When the reaction Ru(dmbd)(CO)3 → RuC9H10O3* (in which its C bonds to the surface's O; Ru(dmbd)(CO)3 = tricarbonyl(2,3-dimethylbutadiene)ruthenium) on pristine amorphous Al2O3 (1.11 nm² cell) is calculated with r2SCAN+rVV10 (remark: one patch of a glass that a learned potential made), the newly formed C-O bond length in the product is 1.37 angstrom.